Simulation summary

r2SCAN run on Ba4GeTe2 [Cmcm] finished: net magnetic moment μ = 0.00 Bohr magnetons per atom
r2SCAN run on SrCuGa [P-6m2] finished: net magnetic moment μ = 0.00 Bohr magnetons per atom
linear response in PBEsol run on calcium diboride [P6/mmm] finished: electron-phonon coupling constant λ = 0.78
a fit to the RPA's screening (on r²SCAN's bands) run on SrAgAs [P63/mmc] finished: range-separation parameter = 1.23 Å⁻¹